First-principles data

- bare (110) face of tungsten, reaction Mo(NtBu)2(NMe2)2 → Mo(NtBu)2(NMe2)* + NMe2* (Mo(NtBu)2(NMe2)2 = bis(tert-butylimido)bis(dimethylamido)molybdenum) at a full inhibitor layer of bis(dimethylamino)dimethylsilane (bound by SiMe2(NMe2)2 → SiC4H12N* + C2H6N*; 1.3 per nm²), less one molecule per cell,, lateral cell area 1.48 nm², under 10 Pa of gas: transition-state theory on rev-vdW-DF2//r2SCAN+rVV10 (remark: not checked against measurements; an unconfirmed saddle; the inhibitors move aside, over an unknown barrier; with estimated vibrations) log10(k_−1/s⁻¹) for the reverse step at 250 °C 7.3, decadic logarithm of the reaction probability per incident molecule at 250 °C 0.0